{"formula": "gaseous ScF2⁻", "case": "singlet, anion of: scandium difluoride", "xc": "ωB97X-D3(BJ)", "zero-point energy [eV]": 0.081}
{"formula": "gaseous BH2(NMe2)", "case": "name: (dimethylamino)borane", "xc": "ωB97X-D3(BJ)", "zero-point energy [eV]": 2.872}
{"formula": "gaseous InMeF2⁻", "case": "doublet, anion of: difluoro(methyl)indium", "xc": "ωB97X-D3(BJ)", "zero-point energy [eV]": 1.018, "lowest harmonic wavenumber [cm-1]": 40, "highest harmonic wavenumber [cm-1]": 3140}
{"formula": "gaseous Ru(CO)(CNMe)⁺", "case": "doublet, cation of: carbonyl(methyl isocyanide)ruthenium", "xc": "ωB97X-D3(BJ)", "zero-point energy [eV]": 1.543}
{"formula": "gaseous IrO2(OH)", "case": "name: hydroxodioxoiridium", "xc": "ωB97X-D3(BJ)", "zero-point energy [eV]": 0.561, "lowest harmonic wavenumber [cm-1]": 233, "highest harmonic wavenumber [cm-1]": 3804}
{"formula": "gaseous Cl2⁻", "case": "doublet, anion of: chlorine", "xc": "ωB97X-D3(BJ)", "zero-point energy [eV]": 0.016, "harmonic wavenumber [cm-1]": 254}
{"formula": "gaseous Te(NCO)2", "case": "name: bis(isocyanato)tellurium", "xc": "ωB97X-D3(BJ)", "zero-point energy [eV]": 0.718, "lowest harmonic wavenumber [cm-1]": 23, "highest harmonic wavenumber [cm-1]": 2329}
{"formula": "gaseous Hf(SH)⁻", "case": "singlet, rearranged, anion of: (sulfanyl)hafnium", "xc": "ωB97X-D3(BJ)", "zero-point energy [eV]": 0.142}
{"formula": "gaseous MoCl⁺", "case": "quintet, cation of: molybdenum monochloride", "xc": "ωB97X-D3(BJ)", "zero-point energy [eV]": 0.029, "harmonic wavenumber [cm-1]": 466}
{"formula": "gaseous TaCl(NH2)", "case": "name: amidochlorotantalum", "xc": "ωB97X-D3(BJ)", "remark": "a ground state's spin is unsure", "zero-point energy [eV]": 0.685, "lowest harmonic wavenumber [cm-1]": 96, "highest harmonic wavenumber [cm-1]": 3665}
{"formula": "gaseous YMeCl2", "case": "name: dichloro(methyl)yttrium", "xc": "ωB97X-D3(BJ)", "zero-point energy [eV]": 0.958, "highest harmonic wavenumber [cm-1]": 3096}
{"formula": "gaseous InF3(PMe3)", "case": "name: trifluoro(trimethylphosphine)indium", "xc": "ωB97X-D3(BJ)", "zero-point energy [eV]": 3.278}